Calculated properties

Q: What does r²SCAN give for trigonal MoWTa2C4 in P3m1?
A: The volume is 11 Å³/atom.

Q: What does MACE-MPA-0 (machine-learned potential) give for rhombohedral RuIr3O8 in R-3?
A: The volume is 10 Å³/atom.

Q: What does PET-MAD-S 1.6 (machine-learned potential) give for Hg5S2Se3 in Cm?
A: The volume is 28 Å³/atom.

Task: estimate the r2SCAN+D3(BJ) result for monoclinic Sn4Ga3AlTe4 in Pm.
Answer: volume 32 Å³/atom

Q: What does PBEsol give for monoclinic Al3Ga3Sb2PAs3 in Cm?
A: The volume is 24 Å³/atom.

Task: estimate the HSE06 result for monoclinic Bi2Ba4KRbO10 in C2/m.
Answer: volume 19 Å³/atom

Q: What does r²SCAN give for Ti2InAl in P4/mmm?
A: The volume is 17 Å³/atom.

Task: estimate the PET-OMat-S (machine-learned potential) result for monoclinic Ga2BP3 in Cm.
Answer: volume 17 Å³/atom